HSE06 on r2SCAN geometries predicts that the intrinsic stacking fault on (111) in CdTe (F-43m) (under 2% compressive biaxial strain in the plane) has a fault-induced potential step ΔV (electron potential energy), crossing towards the cation face of 0.005 eV. HSE06 on r2SCAN geometries predicts that the I1 stacking fault on (0001) in CdS (P63mc) has a fault-induced potential step ΔV (electron potential energy), crossing towards the cation face of -0.043 eV. PBEsol on r2SCAN geometries predicts that the coherent twin boundary with (111) as the twin plane in SiC (F-43m) (twin related by rotation about the plane normal, not by reflection) has a fault-induced potential step ΔV (electron potential energy), crossing towards the cation face of 0.122 eV. PBEsol on r2SCAN geometries predicts that the coherent twin boundary with (111) as the twin plane in InAs (F-43m) (twin related by rotation about the plane normal, not by reflection) has a fault-induced potential step ΔV (electron potential energy), crossing towards the cation face of 0.010 eV. LDA on r2SCAN geometries predicts that the coherent twin boundary with (111) as the twin plane in BAs (F-43m) (twin related by rotation about the plane normal, not by reflection) has a fault-induced potential step ΔV (electron potential energy), crossing towards the cation face of -0.028 eV. PBEsol on r2SCAN geometries predicts that the twin lamella three spacings thick on (111) in GaN (F-43m) (both faces together) has a fault-induced potential step ΔV (electron potential energy), crossing towards the cation face of 0.163 eV. PBEsol on r2SCAN geometries gives the coherent twin boundary with (111) as the twin plane in ZnS (F-43m) (rotation-type twin, normal tensile strain ε⊥ = 3%, enthalpy at the fixed stress of that strain) a fault-induced potential step ΔV (electron potential energy), crossing towards the cation face of 0.005 eV. LDA on r2SCAN geometries predicts that the inclusion of four hexagonally stacked layers on (111) in GaSb (F-43m) (both faces together) has a fault-induced potential step ΔV (electron potential energy), crossing towards the cation face of -0.041 eV.